Within DFT-LDA, W2MoCrC4 in Pmm2 (Pmm2 order with 22% unlike pairs) is found to have a DOS within ~0.4 eV of EF of 0.243 states/eV per atom. Ti2ZrO6 in Immm (on the lattice of Hf2ZrO6) was studied in HSE06 hybrid DFT, where its calculated band-gap energy equals 2.75 eV.